crystal  symmetry  system  method  remark  result
FeNi6Ge  P4/mmm  -0.8% uniaxial strain along [001]  MACE-MPA-0 (machine-learned potential)  -  volume per atom 11.3 Å³ per atom
BaTiSb2  Cmcm  -  revTPSS  doubtful: it includes the strain energy of another functional's geometry  ΔE<sub>f</sub> -0.67 eV/atom
Nb<sub>5</sub>Mn<sub>4</sub>Rh  P4/mmm  -  PET-OMat-S (machine-learned potential)  -  lowest optical phonon frequency at Γ (imaginary shown as negative) 44.68 cm⁻¹
HfNi<sub>4</sub>Hg  F-43m  -  AM05  -  ΔE<sub>f</sub> -0.38 eV/atom
yttrium orthotantalate (YTaO<sub>4</sub>)  Cmc2<sub>1</sub>  -  BEEF-vdW  doubtful  directional harmonic mean hole mass ⟨1/m<sub>h</sub>*⟩⁻¹ 2.179 m₀
SrPtAl  P213  on the lattice of SrPtGa  vdW-DF-cx  -  density of states within about 0.4 eV of the Fermi energy 0.505 states/eV per atom
TbSF  P4/nmm  -  MS-B86bl  doubtful: it includes the strain energy of another functional's geometry  ΔE<sub>f</sub> -2.81 eV/atom
Ba<sub>2</sub>ZnO<sub>3</sub>  Immm  -1% uniaxial strain along [100]  GGA-PBEsol  -  directional harmonic mean hole mass ⟨1/m<sub>h</sub>*⟩⁻¹ 1.479 m₀; strain energy E<sub>s</sub> 0.533 meV per atom; uniaxial stress (+ tensile, − compressive) -0.942 GPa
CaSnS2  P4/nmm  started as P21/m  rMS-RPBEl  -  ΔE<sub>f</sub> -1.19 eV/atom
Fe6AlSi  R-3m  -  PET-OMat-S (machine-learned potential)  -  ΔE<sub>f</sub> -0.25 eV/atom
Be5Fe  F-43m  -  PET-OMat-S (machine-learned potential)  -  volume per atom 8.3 Å³ per atom
Ta<sub>2</sub>Mo<sub>9</sub>  C2/m  +0.75% shear strain between [001] and [010]  LDA  -  density of states within about 0.4 eV of the Fermi energy 0.536 states/eV per atom